Calculated properties

Within r2SCAN, triclinic Ca₅In (P1̄, triclinic) is found to have a calculated density of 2.327 g/cm³, a mean nearest-neighbor separation of 3.417 Å and an average distance between In and its 8 nearest neighbours of 3.389 Å.
Within PBEsol, triclinic Co₄PdPt₅Ni₂ (P1, triclinic) is found to have a calculated density of 15.29 g/cm³, a mean nearest-neighbor separation of 2.515 Å, a lattice parameter along the a axis of 5.303 Å, a lattice parameter b of 5.308 Å, a c of 6.881 Å and an average distance between Pd and its 12 nearest neighbours of 2.666 Å.
monoclinic Sr₃CaCd₄P₆ (Cm, monoclinic) was studied in HSE06, where its calculated density equals 4.631 g/cm³, its mean nearest-neighbor separation equals 2.684 Å, its lattice parameter along the a axis equals 16.12 Å, its lattice parameter b equals 4.317 Å, its c equals 11.97 Å and its lattice angle β of the conventional cell equals 126.1 deg.
monoclinic InBi₃SSeTe₄ (Cm, monoclinic) was studied in r²SCAN+D3(BJ), where its calculated density equals 7.174 g/cm³, its mean nearest-neighbor separation equals 2.903 Å, its lattice parameter along the a axis equals 20.21 Å, its lattice parameter b equals 4.260 Å, its c equals 7.392 Å and its lattice angle β of the conventional cell equals 97.40 deg.
AlGa3P4S12Se4 (P1) was studied in r2SCAN, where its calculated density equals 3.089 g/cm³, its mean nearest-neighbor separation equals 2.116 Å, its lattice parameter along the a axis equals 8.001 Å, its lattice parameter b equals 8.898 Å, its c equals 9.916 Å and its average distance between Al and its 4 nearest neighbours equals 2.306 Å.
orthorhombic Ba₃SrMg₂S₄Br₄ (Amm2, orthorhombic) was studied in HSE06, where its calculated density equals 4.102 g/cm³, its mean nearest-neighbor separation equals 2.814 Å, its lattice parameter along the a axis equals 6.997 Å, its lattice parameter b equals 6.995 Å, its c equals 16.47 Å and its average distance between Ba and its 14 nearest neighbours equals 3.619 Å.
rhombohedral Bi₃ScO₆ (R3̄, rhombohedral) was studied in r2SCAN, where its calculated density equals 7.950 g/cm³, its mean nearest-neighbor separation equals 2.133 Å, its lattice parameter along the a axis equals 10.20 Å, its c equals 10.69 Å and its average distance between Bi and its 6 nearest neighbours equals 2.438 Å.
Within HSE06+D3, ScSbS3 (P21/m) is found to have a calculated density of 3.719 g/cm³, a mean nearest-neighbor separation of 2.533 Å, a lattice parameter along the a axis of 6.797 Å, a lattice parameter b of 3.735 Å, a c of 9.248 Å and a lattice angle β of the conventional cell of 90.38 deg.